compound & space group & functional & calculated band gap [eV] \\
\hline
KC₃H₃O₄N₂·H₂O & Pnnm, no. 58 & HSE06 & 4.8 \\